{"formula": "Ge(111), with one H on each top Ge atom", "case": "etch step (*Ge)GeH2(OH) + HCl(g) → *GeH + GeH2Cl(OH)(g) (HCl breaking the last Ge-Ge back bond), 1.25 nm² cell", "xc": "r²SCAN+rVV10", "remark": "not checked against measurements", "ΔE_ads prior to reaction (< 0 when bound) [eV]": -0.41, "overall reaction energy (isolated reactants to isolated products) [eV]": -0.19, "ΔE_rxn from isolated reactants to adsorbed products (before desorption) [eV]": -0.43, "E_des of the gaseous product [eV]": 0.25}
{"formula": "clean InP(111)A-2×2", "case": "reaction Zn(CH3)2(g) → ZnCH3* + CH3* (dissociative adsorption; ZnCH3 goes to the P atom and CH3 to the In atom) at two bonded surface atoms (bare In and bare P), 1.80 nm² cell", "xc": "HSE06-D3(BJ)//r²SCAN+rVV10", "remark": "not checked against measurements", "adsorption energy of the reactant before it reacts (negative values mean binding) [eV]": -0.65, "energy of reaction, from isolated reactants to product [eV]": -2.04}